Relaxed structures from a DFT study of Ni at the coincidence interface of Mo(110) with Ti(0001)

They can include metastable forms and reference structures, such as a clean host or a free molecule. Learned potentials proposed many of the starting structures, and made any amorphous part.

A slab (Mo90NiTi56, net moment 12.4 μB), relaxed in r2SCAN with the first 29 atoms held:
147
Lattice="0 7.7175 0 -13.6428 0 0 0 0 33.23" pbc="T T F"
Ti -8.291 3.054 13.339
Ti -9.329 5.986 13.331
Ti -7.268 0.128 13.408
Ti -10.351 1.197 13.42
Ti -13.25 1.734 13.438
Ti -2.464 1.994 13.427
Ti -5.329 2.305 13.435
Ti -11.328 4.028 13.448
Ti -0.557 4.403 13.429
Ti -3.414 4.654 13.423
Ti -6.286 5.035 13.434
Ti -1.513 7.059 13.43
Ti -4.371 7.33 13.424
Ti -12.299 6.763 13.455
Mo -11.559 0.61 15.735
Mo -0.627 0.633 15.671
Mo -8.83 0.688 15.682
Mo -3.367 0.73 15.662
Mo -6.092 0.772 15.713
Mo -12.452 3.169 15.702
Mo -9.736 3.237 15.693
Mo -1.538 3.235 15.662
Mo -7.003 3.317 15.715
Mo -4.283 3.332 15.669
Mo -13.357 5.752 15.683
Mo -10.648 5.784 15.722
Mo -2.453 5.841 15.659
Mo -7.922 5.859 15.689
Mo -5.194 5.923 15.683
Ni -4.3 1.417 4.896
Ti -2.882 0.381 6.524
Ti -8.684 1.427 6.537
Ti -0.924 2.565 6.505
Ti -3.835 3.085 6.53
Ti -6.673 3.595 6.486
Ti -12.582 4.787 6.548
Ti -1.869 5.334 6.502
Ti -4.764 5.903 6.456
Ti -7.721 6.369 6.53
Ti -13.558 7.551 6.515
Ti -5.773 0.872 6.615
Ti -11.616 2.026 6.55
Ti -9.642 4.19 6.567
Ti -10.621 6.972 6.582
Ti -10.294 0.998 8.747
Ti -13.231 1.529 8.713
Ti -2.486 2.045 8.731
Ti -8.283 3.119 8.708
Ti -11.275 3.736 8.739
Ti -0.562 4.262 8.698
Ti -3.464 4.807 8.692
Ti -6.353 5.318 8.664
Ti -12.262 6.504 8.729
Ti -1.497 7.009 8.698
Ti -7.42 0.332 8.751
Ti -5.396 2.568 8.764
Ti -9.308 5.895 8.757
Ti -4.42 7.495 8.755
Ti -2.864 0.36 11.098
Ti -5.751 0.798 11.103
Ti -0.933 2.642 11.116
Ti -3.828 3.07 11.109
Ti -6.691 3.537 11.105
Ti -9.686 4.131 11.142
Ti -12.623 4.874 11.146
Ti -1.907 5.367 11.099
Ti -4.801 5.773 11.1
Ti -7.639 6.255 11.122
Ti -10.691 6.998 11.144
Ti -13.607 7.621 11.13
Ti -8.656 1.313 11.15
Ti -11.669 2.093 11.157
Mo -10.629 1.949 17.925
Mo -13.37 1.958 17.889
Mo -7.923 1.991 17.935
Mo -5.19 1.994 17.885
Mo -2.457 1.977 17.867
Mo -11.542 4.519 17.91
Mo -8.825 4.549 17.943
Mo -0.636 4.533 17.875
Mo -6.104 4.572 17.895
Mo -3.368 4.558 17.867
Mo -12.459 7.097 17.902
Mo -9.724 7.104 17.941
Mo -7.016 7.144 17.913
Mo -4.278 7.135 17.875
Mo -1.547 7.113 17.869
Mo -11.558 0.685 20.131
Mo -8.821 0.688 20.137
Mo -6.088 0.692 20.123
Mo -3.365 0.694 20.108
Mo -0.642 0.682 20.112
Mo -12.466 3.253 20.123
Mo -9.736 3.263 20.139
Mo -6.996 3.261 20.131
Mo -4.273 3.27 20.111
Mo -1.551 3.259 20.108
Mo -13.375 5.824 20.117
Mo -10.649 5.834 20.136
Mo -7.906 5.832 20.136
Mo -5.181 5.841 20.115
Mo -2.457 5.835 20.106
Mo -2.457 1.975 22.346
Mo -3.364 4.548 22.345
Mo -0.641 4.548 22.347
Mo -4.272 7.12 22.347
Mo -1.55 7.12 22.346
Mo -13.375 1.975 22.35
Mo -10.644 1.974 22.362
Mo -7.912 1.975 22.36
Mo -5.181 1.975 22.352
Mo -11.555 4.547 22.36
Mo -8.822 4.547 22.36
Mo -6.091 4.548 22.356
Mo -12.466 7.12 22.355
Mo -9.733 7.119 22.361
Mo -7.001 7.121 22.359
Mo -11.556 0.69 24.595
Mo -8.823 0.689 24.599
Mo -6.09 0.688 24.594
Mo -3.365 0.689 24.588
Mo -0.64 0.689 24.589
Mo -12.466 3.262 24.593
Mo -9.734 3.261 24.599
Mo -7 3.261 24.596
Mo -4.273 3.261 24.59
Mo -1.549 3.261 24.587
Mo -13.374 5.834 24.591
Mo -10.646 5.834 24.597
Mo -7.911 5.834 24.598
Mo -5.181 5.833 24.592
Mo -2.457 5.834 24.587
Mo -13.375 1.978 26.719
Mo -10.645 1.978 26.72
Mo -7.912 1.973 26.72
Mo -5.181 1.972 26.719
Mo -2.456 1.975 26.718
Mo -8.823 4.547 26.719
Mo -6.091 4.544 26.719
Mo -3.364 4.546 26.718
Mo -11.556 4.551 26.72
Mo -0.641 4.551 26.718
Mo -12.466 7.123 26.719
Mo -9.734 7.122 26.72
Mo -7.001 7.117 26.72
Mo -4.272 7.117 26.718
Mo -1.549 7.122 26.718

A slab (Mo90NiTi56, net moment 12.4 μB), relaxed in r2SCAN with the first 29 atoms held:
147
Lattice="0 7.7175 0 -13.6428 0 0 0 0 33.23" pbc="T T F"
Ti -8.291 3.054 13.339
Ti -9.329 5.986 13.331
Ti -7.268 0.128 13.408
Ti -10.351 1.197 13.42
Ti -13.25 1.734 13.438
Ti -2.464 1.994 13.427
Ti -5.329 2.305 13.435
Ti -11.328 4.028 13.448
Ti -0.557 4.403 13.429
Ti -3.414 4.654 13.423
Ti -6.286 5.035 13.434
Ti -1.513 7.059 13.43
Ti -4.371 7.33 13.424
Ti -12.299 6.763 13.455
Mo -11.559 0.61 15.735
Mo -0.627 0.633 15.671
Mo -8.83 0.688 15.682
Mo -3.367 0.73 15.662
Mo -6.092 0.772 15.713
Mo -12.452 3.169 15.702
Mo -9.736 3.237 15.693
Mo -1.538 3.235 15.662
Mo -7.003 3.317 15.715
Mo -4.283 3.332 15.669
Mo -13.357 5.752 15.683
Mo -10.648 5.784 15.722
Mo -2.453 5.841 15.659
Mo -7.922 5.859 15.689
Mo -5.194 5.923 15.683
Ni -6.202 6.903 4.906
Ti -2.889 0.343 6.478
Ti -5.789 0.86 6.547
Ti -8.625 1.415 6.522
Ti -0.887 2.578 6.53
Ti -3.818 3.111 6.491
Ti -6.718 3.697 6.462
Ti -12.58 4.789 6.544
Ti -1.866 5.332 6.491
Ti -4.819 5.868 6.54
Ti -13.568 7.551 6.527
Ti -11.591 2.015 6.551
Ti -9.659 4.199 6.573
Ti -7.713 6.391 6.62
Ti -10.618 6.974 6.569
Ti -10.26 0.987 8.734
Ti -13.209 1.526 8.724
Ti -2.503 2.024 8.679
Ti -5.406 2.596 8.685
Ti -8.292 3.129 8.698
Ti -11.287 3.729 8.742
Ti -0.555 4.29 8.709
Ti -3.426 4.768 8.698
Ti -12.253 6.508 8.725
Ti -1.536 7.023 8.684
Ti -4.424 7.535 8.735
Ti -7.365 0.363 8.788
Ti -6.37 5.29 8.758
Ti -9.355 5.896 8.79
Ti -2.862 0.365 11.105
Ti -5.739 0.804 11.106
Ti -0.941 2.645 11.111
Ti -3.835 3.069 11.096
Ti -6.69 3.52 11.098
Ti -9.682 4.128 11.141
Ti -12.617 4.871 11.145
Ti -1.902 5.372 11.104
Ti -4.786 5.787 11.1
Ti -7.642 6.262 11.128
Ti -10.7 7.005 11.146
Ti -13.614 7.617 11.133
Ti -8.665 1.317 11.156
Ti -11.667 2.089 11.157
Mo -10.629 1.949 17.925
Mo -13.37 1.958 17.889
Mo -7.923 1.991 17.934
Mo -5.19 1.994 17.886
Mo -2.458 1.977 17.866
Mo -11.542 4.519 17.91
Mo -8.825 4.548 17.943
Mo -0.636 4.533 17.875
Mo -6.104 4.572 17.895
Mo -3.369 4.557 17.867
Mo -12.459 7.097 17.902
Mo -9.724 7.104 17.941
Mo -7.016 7.144 17.913
Mo -4.279 7.134 17.875
Mo -1.547 7.112 17.869
Mo -11.558 0.684 20.131
Mo -8.821 0.688 20.137
Mo -6.088 0.691 20.123
Mo -3.365 0.693 20.108
Mo -0.643 0.682 20.112
Mo -12.466 3.253 20.123
Mo -9.736 3.262 20.139
Mo -6.996 3.261 20.131
Mo -4.273 3.269 20.111
Mo -1.551 3.259 20.108
Mo -13.375 5.824 20.117
Mo -10.649 5.833 20.136
Mo -7.907 5.831 20.136
Mo -5.181 5.84 20.115
Mo -2.458 5.835 20.106
Mo -2.457 1.975 22.346
Mo -3.365 4.547 22.345
Mo -0.642 4.547 22.347
Mo -4.273 7.12 22.347
Mo -1.55 7.12 22.346
Mo -13.376 1.975 22.35
Mo -10.644 1.974 22.361
Mo -7.912 1.975 22.36
Mo -5.182 1.975 22.352
Mo -11.555 4.546 22.36
Mo -8.823 4.547 22.36
Mo -6.092 4.548 22.356
Mo -12.466 7.12 22.355
Mo -9.733 7.119 22.361
Mo -7.002 7.12 22.359
Mo -11.557 0.689 24.595
Mo -8.823 0.688 24.599
Mo -6.091 0.688 24.594
Mo -3.365 0.688 24.588
Mo -0.641 0.688 24.589
Mo -12.466 3.262 24.593
Mo -9.734 3.261 24.599
Mo -7.001 3.261 24.596
Mo -4.273 3.261 24.59
Mo -1.549 3.261 24.587
Mo -13.375 5.834 24.591
Mo -10.646 5.834 24.597
Mo -7.912 5.833 24.598
Mo -5.182 5.833 24.592
Mo -2.457 5.834 24.587
Mo -13.376 1.978 26.719
Mo -10.646 1.978 26.72
Mo -7.912 1.972 26.72
Mo -5.182 1.971 26.718
Mo -2.457 1.974 26.718
Mo -8.823 4.547 26.719
Mo -6.091 4.544 26.719
Mo -3.364 4.545 26.718
Mo -11.556 4.55 26.72
Mo -0.642 4.55 26.718
Mo -12.466 7.123 26.719
Mo -9.735 7.122 26.72
Mo -7.001 7.116 26.72
Mo -4.272 7.117 26.718
Mo -1.549 7.121 26.718
